{"compound": "tetragonal RuIr", "space_group": "P4/mmm", "method": "DFT (PBEsol)", "cell length a [Å]": 2.684, "c lattice constant [Å]": 3.803, "density [g/cc]": 17.78, "average nearest-neighbor distance ⟨dNN⟩ [Å]": 2.684, "smallest first-neighbour distance of ruthenium [Å]": 2.684, "longest Ru–neighbour distance in the first coordination sphere [Å]": 2.687}
{"compound": "tetragonal tungsten trisulphide (WS3)", "space_group": "P4/mbm", "method": "RPBE", "calculated minimum direct band gap [eV]": 1.338}